{"compound": "(111) twin boundary in m-ZrO2", "method": "r2SCAN", "r_min(O–O) [Å]": 2.43, "O-Zr distance of closest approach [Å]": 1.97, "r_min(Zr–Zr) [Å]": 3.28}
{"compound": "cubic RuO4", "method": "rev-vdW-DF2", "d_min(O-O) [Å]": 2.769, "closest O-Ru contact [Å]": 1.697}
{"compound": "Σ17 (410)[001] symmetric tilt grain boundary in rutile SnO2", "method": "r2SCAN", "remark": "a lower structure may exist; may depend on the cell's size", "r_min(O–O) [Å]": 2.54, "O-Sn distance of closest approach [Å]": 1.99, "r_min(Sn–Sn) [Å]": 3.04}